Simulation summary

AlB2P3 in P3m1, under uniaxial strain of +1.5% in the [0001] direction / PBEsol / calculated band gap 0.00 eV
K2BeO2 in I4/mmm / evGW@r²SCAN / calculated band gap 6.21 eV
Ga2W in R-3m / HSE06 / calculated band gap 0.00 eV
Al2InAsSb2 in P3m1 / r2SCAN / calculated band gap 0.21 eV